DFT results

Task: estimate the LDA on r2SCAN+rVV10 geometries result for a free-standing (001) film of 2 cation layers cut from antipolar orthorhombic (Pbca) Hf0.5Zr0.5O2 (indexed on a 10.0 × 5.2 × 5.1 Å cell, Hf and Zr in alternate planes, bare) (remark: not checked against measurements; the film left that phase as it relaxed, and what it became depends on the search).
Answer: excess energy per surface area (mean of both faces, relative to the crystal) 1.498 J/m², energy relative to the bulk monoclinic (P21/c) phase 1254.5 meV per cation and magnitude of the difference between its faces' vacuum levels 0.00 eV